Computed values

HSE06 predicts that a 2D slab of HfSSe has an ionisation energy of 6.25 eV.
PBEsol gives the (010) face of orthorhombic CoNiGeSi in #31 (10.5-Å-thick slab) a density of states within about 0.2 eV of the Fermi energy of 0.771 states/eV per atom.
LDA predicts that the (010) face of brookite (titanium dioxide) (4.6-Å-thick slab) has a theoretical direct gap E$_{g}$,dir of 3.202 eV. As measured, bulk TiO2 (brookite, Pbca) has a band gap of 3.0 eV.
PBE predicts that the (100) face of monoclinic YAl$_{3}$N$_{4}$ in #12 (14.8-Å-thick slab) has an EA of 2.50 eV.